DFT results

compound; space group; system; functional; remark; surface energy [J/m²]
GaAl2PSb2(010) slab; Cm; 10.5 Å film; PET-OMAD-S+D3(BJ) (machine-learned potential); -; 0.91
La2AlSi; Amm2; (010) surface, 6.7 Å film; PBEsol+SOC; -; 1.22
V2Ru(010) slab; Cmcm; 12.6 Å film; vdW-DF; doubtful: it includes the strain energy of another functional's geometry; 2.23
TaSi2C3(11-20) slab; P3m1; 5.6 Å film; DFT-PBEsol; -; 0.81
PtCu5Zn6(001) slab; Immm; 17.2 Å film; MACE-MPA-0 (machine-learned potential); -; 1.20
ScInAl2N4(010) slab; C2/m; 6.1 Å film; HISS; doubtful: it includes the strain energy of another functional's geometry; 2.32
ZrTiGe(10-10) slab; P-62m; 12.2 Å film; PET-MAD-S 1.6 (machine-learned potential); -; 2.15
CaIr2O6(10-11) slab; P-31m; 9.9 Å film; PET-OMat-S (machine-learned potential); -; 0.81
Cs2SnBr4I2; I4/mmm; (101) surface, 12.8 Å film; r²SCAN+rVV10; -; 0.15
CsGaP(100) slab; Immm; 5.8 Å film; DFT-r2SCAN; -; 0.70
MgHgS2; R-3m; (11-20) surface, 3.9 Å film; DFT-PBEsol; -; 0.20
BaPdNiGa(11-20) slab; R3m; 4.3 Å film; MACE-MPA-0 (machine-learned potential); -; 0.81
VW2GeSi5(100) slab; Fmm2; 9.0 Å film; HISS; doubtful: it includes the strain energy of another functional's geometry; 2.59
Pt2Ni(001) slab; I4/mmm; 11.0 Å film; DFT-r2SCAN; -; 1.82
TiZn3; P63/mmc; (0001) surface, 4.3 Å film; DFT-PBEsol; -; 1.47
CsCNSe(010) slab; Pnma; 6.3 Å film; WC; doubtful: it includes the strain energy of another functional's geometry; 0.10
Sr2Pd3(110) slab; Cmce; 9.7 Å film; DFT-PBEsol; -; 1.09
MnIr5(010) slab; Cmmm; 22.7 Å film; DFT (LDA); doubtful: it includes the strain energy of another functional's geometry; 3.79
NaSO4(001) slab; P-1; 5.8 Å film; PET-OMAD-S (machine-learned potential); -; 0.21
VAgAl2(110) slab; P4/mmm; 5.8 Å film; vdW-DF-C09; doubtful: it includes the strain energy of another functional's geometry; 1.86
Hf2PSe; R3m; (11-20) surface, 3.6 Å film; DFT-r2SCAN; -; 1.15
MnAl4(110) slab; I4/m; 8.8 Å film; MACE-MPA-0 (machine-learned potential); -; 1.36
UBiTe(101) slab; P4/nmm; 7.8 Å film; PET-OMat-S (machine-learned potential); -; 0.53
SrRuGa; P4/nmm; (101) surface, 7.5 Å film; HSEsol; doubtful: it includes the strain energy of another functional's geometry; 1.17